Computed values

We ran hybrid DFT (HSE06) on C substituting for O, with H added, near the a-Al₂O₃/a-InGa₃Zn₂O₈ interface (1.8 Å into the amorphous InGa3Zn2O8 from interface 1) (remark: one site in one model; one charge is only metastable; the passivant doesn't stay bonded at the defect; includes a wider rearrangement of the stack; an unsure charge correction; its depth differs with its charge; this method missed its lab check) and found that its ε(+5/+4) − E_VBM, a-InGa₃Zn₂O₈ is 4.11 eV and its ε(+3/+2) − E_VBM, a-InGa₃Zn₂O₈ is 4.06 eV.
When N on O's site near the interface of amorphous HfO2 on amorphous InGa3Zn2O8 (0.6 Å into the amorphous InGa3Zn2O8 from interface 1) is calculated with hybrid DFT (HSE06) (remark: one site in one model; one charge is only metastable; the glass itself may hold the carrier; includes a wider rearrangement of the stack; this method missed its lab check), the ε(+1/0) − E_VBM, a-InGa₃Zn₂O₈ is 3.09 eV.